Simulation summary

rev-vdW-DF2 gives the band of the bend of OH bonded to Si (mixed with the Si-O stretch of OH bonded to Si; motion of the slab's own bonds; the higher in wavenumber of 2 such; one mode per cell) at the reacting site after the step O-H* + MoOCl4 → O-MoOCl3* + HCl on Q³ α-cristobalite SiO2(101) surface (4.9 SiOH nm⁻²) (cell area 1.6 nm²) (remark: such values missed their lab check in r2SCAN+rVV10; the product may have lower forms) a harmonic frequency of 933 cm-1.